Simulation summary

1. OH-terminated monoclinic HfO2(-111) (2.3 terminal and 2.3 bridging OH nm⁻²), tricarbonyl(2,3-dimethylbutadiene)ruthenium adsorbed, slab cell with a surface area of 1.31 nm²: transition-state theory on HSE06-D3(BJ)//r²SCAN+rVV10 (remark: not checked against measurements) Arrhenius activation energy of molecular desorption (250 °C) 1.01 eV, log10 of the rate constant of molecular desorption in s⁻¹ (150 °C) 6.8, log10 of the rate constant of molecular desorption in s⁻¹ (250 °C) 9.2, log10 of the rate constant of molecular desorption in s⁻¹ (350 °C) 10.7, log10 of the rate constant of molecular desorption in s⁻¹ (450 °C) 11.8